First-principles data

tetragonal GaCu$_2$ (I4/mmm, #139)
functional: r2SCAN+rVV10
density of electronic states g(E) within roughly 0.2 eV on either side of the Fermi level: 0.235 states/eV per atom
average electron speed at the Fermi level: 11.32 10⁵ m/s

rhombohedral AlCu (R$\bar{3}$m, #166)
functional: DFT-PBEsol
density of electronic states g(E) within roughly 0.2 eV on either side of the Fermi level: 0.308 states/eV per atom
average electron speed at the Fermi level: 9.626 10⁵ m/s